The initial uptake of MoF6 with no inhibitor on bare NiSi(010), in the setting Pnma, whose b is the shortest axis versus amorphous Si3N4 with 4.3 NH2 and 4.3 NH per nm² (10 Pa precursor partial pressure) was studied in transition-state theory on r2SCAN+rVV10 (no better than guessing on published processes) (remark: this method missed its lab check on sticking probabilities; first steps on ideal surfaces, not a film's selectivity; one patch of a glass that a learned potential made; the slab has a lower form; this approach missed its lab check on selectivity; uptake on NiSi(010) may be too high), where its log10(rate on NiSi(010) / rate on Si<sub>3</sub>N<sub>4</sub>) at 250 °C equals 0.2, its log10(rate on NiSi(010) / rate on Si<sub>3</sub>N<sub>4</sub>) at 400 °C equals 1.0 and its log10(rate on NiSi(010) / rate on Si<sub>3</sub>N<sub>4</sub>) at 550 °C equals 1.7.